Calculations on BaCa3Se4 (P4/mmm) (at 2 GPa) with TM yield a theoretical energy band gap of 1.87 eV.
With DFT-r2SCAN, we obtain for cobalt platinum hydride (CoPtH6) (R-3) a calculated density of 7.578 g cm⁻³, a ⟨d_NN⟩ of 1.648 Å, an a of 4.247 Å, a length of lattice vector c of 10.94 Å and an average nearest-neighbor distance at the 6-coordinate Co site of 1.646 Å.
Calculations on the Sc-Sn compound ScSn (Cmcm) with DFT-PBEsol yield a volume of 23.0 Å³/atom.
Calculations on Ga4PAs2Sb (I-4) (-2% strain applied along the [110] axis) with DFT-PBEsol yield a volume of 23.1 Å³/atom.
Calculations on cesium lanthanum telluride (CsLaTe2) (R3m) with SCAN (remark: doubtful: it includes the strain energy of another functional's geometry) yield an E_f of -1.68 eV per atom.
With DD-r2SCANH, we obtain for gold zirconium chloride (Au2ZrCl6) (P-3m1) a theoretical energy band gap of 3.69 eV.
Calculations on Ba2Te2SeS (P1) with PET-OMat-S (machine-learned potential) (remark: without LO-TO splitting) yield a top zone-centre optical mode of 295 cm⁻¹.
Calculations on the W-Mo compound W3Mo (Fm-3m) with DFT-r2SCAN yield an a of 6.328 Å, a calculated density of 16.97 g cm⁻³ and a ⟨d_NN⟩ of 2.740 Å.